{"compound": "reaction IrCp(CO)2* → Ir(cyclo[CCHCHCHCH])(CO)2* + H* on Ir(111) precovered with 5.0 O per nm²", "system": "1.61 nm² of surface per periodic cell", "method": "harmonic transition-state theory on r2SCAN+rVV10//rev-vdW-DF2", "remark": "the same calculation in rev-vdW-DF2 missed its lab check on clean surfaces' barriers; an adsorbate's ring lies on the surface, and has nearly left its metal; may be too fast, as any rise to the separated fragments isn't counted", "lg(k_fwd/s⁻¹) at 200 °C": 8.8, "lg(k_fwd/s⁻¹) at 300 °C": 9.7, "lg(k_fwd/s⁻¹) at 400 °C": 10.2}
{"compound": "*CHCCHCHO → *CHCHCCH + *O over Rh(100)", "method": "harmonic transition-state theory on r2SCAN+rVV10//rev-vdW-DF2", "remark": "the same calculation in rev-vdW-DF2 missed its lab check on barriers", "lg(k_fwd/s⁻¹) at 200 °C": 1.2, "lg(k_fwd/s⁻¹) at 300 °C": 3.3, "lg(k_fwd/s⁻¹) at 400 °C": 4.8, "log10 of the reverse rate constant in s⁻¹ at 300 °C, per site at unit coverages": 0.8}
{"compound": "the reaction Al(CH3)Cl* → AlCl* + CH3* on Al-terminated NiAl(100)", "method": "harmonic transition-state theory on optB88-vdW//rev-vdW-DF2", "remark": "the same calculation in rev-vdW-DF2 missed its lab check on barriers", "lg(k_fwd/s⁻¹) at 200 °C": 7.6, "lg(k_fwd/s⁻¹) at 300 °C": 8.4, "lg(k_fwd/s⁻¹) at 400 °C": 9.0, "log10 of the reverse rate constant in s⁻¹ at 300 °C, per site at unit coverages": 3.8}
{"compound": "the reaction Al(N(CH3)2)2F* → Al(N(CH3)2)F* + N(CH3)2* on Al/Ru-terminated RuAl(110)", "method": "harmonic transition-state theory on optB88-vdW//rev-vdW-DF2", "remark": "the same calculation in rev-vdW-DF2 missed its lab check on barriers", "lg(k_fwd/s⁻¹) at 200 °C": 6.6, "lg(k_fwd/s⁻¹) at 300 °C": 7.7, "lg(k_fwd/s⁻¹) at 400 °C": 8.4, "log10 of the reverse rate constant in s⁻¹ at 300 °C, per site at unit coverages": 10.3, "log10 of the reactive sticking coefficient at 300 °C": 0.0}
{"compound": "the reaction Ru(CH3)(CO)2* → Ru(CH3)(CO)* + CO* on Ru(0001)", "method": "harmonic transition-state theory on optB88-vdW//rev-vdW-DF2", "remark": "the same calculation in rev-vdW-DF2 missed its lab check on barriers; a ligand is bound by another atom than usual", "lg(k_fwd/s⁻¹) at 200 °C": 10.6, "lg(k_fwd/s⁻¹) at 300 °C": 11.0, "lg(k_fwd/s⁻¹) at 400 °C": 11.4}
{"compound": "the reaction SiH3N(CH3)2* → SiH2N(CH3)2* + H* on Si-terminated CoSi2(111) precovered with 0.7 iPr-dad per nm²", "system": "1.49 nm² cell, iPr-dad: 1,4-diisopropyl-1,4-diazabutadiene", "method": "harmonic transition-state theory on RPBE//rev-vdW-DF2", "remark": "it may split as it lands; the saddle is mainly another motion than the bond's breaking; may be too fast, as any rise to the separated fragments isn't counted; the reactant is unbound in this method, so this means little", "lg(k_fwd/s⁻¹) at 200 °C": 7.8, "lg(k_fwd/s⁻¹) at 300 °C": 8.6, "lg(k_fwd/s⁻¹) at 400 °C": 9.2}
{"compound": "reaction MoH2Cp2* → MoHCp2* + H* on Mo(321) precovered with 1.8 (Cp) per nm²", "system": "1.67 nm² of surface per periodic cell", "method": "harmonic transition-state theory on optB88-vdW//rev-vdW-DF2", "remark": "the same calculation in rev-vdW-DF2 missed its lab check on clean surfaces' barriers; an adsorbate's ring lies on the surface, and has nearly left its metal; an adsorbed state may be short-lived; it may split as it lands; may be too fast, as any rise to the separated fragments isn't counted", "lg(k_fwd/s⁻¹) at 200 °C": 13.0, "lg(k_fwd/s⁻¹) at 300 °C": 13.1, "lg(k_fwd/s⁻¹) at 400 °C": 13.1}
{"compound": "the reaction Ti(CH3CH(CH3)O)4* → Ti(CH3CH(CH3)O)3(CH3C(CH3)O)* + H* on Si-terminated C54-TiSi2(111)", "method": "harmonic transition-state theory on RPBE//rev-vdW-DF2", "remark": "DFT didn't follow the whole path; the reactant is unbound in this method, so this means little", "lg(k_fwd/s⁻¹) at 200 °C": -3.4, "lg(k_fwd/s⁻¹) at 300 °C": -0.7, "lg(k_fwd/s⁻¹) at 400 °C": 1.2}